1. ferroelectric Pca2_1 HfO2(111) film sandwiched between Ru(0001) electrodes under short-circuit conditions, 6 cation planes thick, hcp Ru strained to fit the film, abrupt single-domain model, polarization counted from cubic fluorite, with 1 O removed for each outermost cation at its top interface: LDA on r2SCAN+rVV10 geometries (remark: not checked against measurements) difference between the polarities in the two interfaces' mean electron barrier (polarized up minus down) -0.27 eV, energy difference between the polarities (polarized up minus down) 0.29 J/m²
2. elementary step HCOOH* ⟶ CHOH* + O* on a Rh(111) surface precovered with hexafluoroacetylacetonate at 1.3 nm⁻², 1.57 nm² cell, hfac: hexafluoroacetylacetonate: RPBE//rev-vdW-DF2 (remark: the barrier may be too high, as the path starts above the reactants' lowest state) activation barrier from the adsorbed reactant 1.26 eV, reverse activation barrier from the separately adsorbed products 0.70 eV
3. Ge-I, complex of substitutional Al and interstitial Li (Al_Ge–Li_i), at the measured lattice, charge 0, atom: Ge with 3 Ge at 2.44 to 2.48 Å, 1 Al at 2.48 Å and 1 Li at 2.80 Å, 2.5 Å from the defect: r2SCAN Bader charge of Ge (ground state) -0.54 e, change in the Bader charge of Ge (from the perfect crystal) -0.54 e
4. HfZrO4 (No. 7), Fe at the Hf position (FeHf), total spin moment of 4 μB in the +2 charge state and 5 μB in the +1 charge state, with a metastable structure in the +1 charge state: HSE06 + one-dimensional multiphonon theory (remark: the same atoms are lower as another defect; a lower electronic state was found; the host also self-traps holes; such values missed their lab check badly, and real capture can be far faster) direct multiphonon capture cross-section at 300 K (hole capture at charge +1) 6.2e-17 cm², direct multiphonon capture cross-section at 150 K (hole capture at charge +1) 1.5e-17 cm², direct multiphonon capture cross-section at 450 K (hole capture at charge +1) 1.2e-16 cm², direct multiphonon capture coefficient at 300 K (hole capture at charge +1) 4.6e-10 cm³/s, activation energy of the capture cross-section near 300 K (hole capture at charge +1) 0.05 eV